{"formula": "C3Mo2W", "sg": "P-6m2", "case": "Cr on the Mo site, 1 out of 8", "xc": "MACE-MPA-0 (machine-learned potential)", "energy of substitution [eV]": 0.66}
{"formula": "MgO2Zn", "sg": "P3m1", "case": "(11-20) face, t_film = 9.9 Å", "xc": "HSE06@PBE", "IP [eV]": 7.26}
{"formula": "CN2Nb2Ta", "sg": "P3m1", "case": "F on the C site, 1 out of 4", "xc": "PBE", "remark": "doubtful", "near-Fermi-level density of states (DOS, window half-width ≈ 0.4 eV) [states/eV per atom]": 0.209}
{"formula": "MnNiP", "sg": "Pnma", "case": "(010) face, t_film = 6.9 Å", "xc": "PET-OMat-S (machine-learned potential)", "surface formation energy [J/m²]": 1.69}